DFT results

We ran r2SCAN + spin-orbit coupling on LiMnAs (space group P4/nmm, No. 129) and found that its orbital moment of Mn for c-axis magnetisation is 0.016 Bohr magnetons and its orbital moment of Mn for a-axis magnetisation is 0.013 Bohr magnetons.
When Zr4CS (space group C2/m, No. 12) is calculated with DFT-r2SCAN, the ρλ product along the least favorable axis is 42.2 ×10⁻¹⁶ Ω m².
When a 4H-SiC channel with an a-Sc0.7Ga0.3O1.5 dielectric is calculated with DFT-r2SCAN (remark: a learned potential made the glass), the dielectric layer mass density is 4.095 g/cm³ and the electronic dielectric constant of the gate insulator is 3.966.
We ran r2SCAN + spin-orbit coupling on GaGeSb (space group P-3m1) (remark: The undoped crystal's own electrons and holes change the coefficient by 10 μV/K or more up to 10²⁰ per cm³ at 300 K, up to 10²⁰ at 600 K and up to 10²⁰ at 900 K, and the second set's often at heavier doping and lower temperature too. Those values hang on the overlap, and on giving electrons and holes the same relaxation time. r2SCAN can close a real gap) and found that its Seebeck coefficient S of the undoped material at 300 K is 1 μV/K and its Seebeck coefficient S of the undoped material at 600 K is 0 μV/K.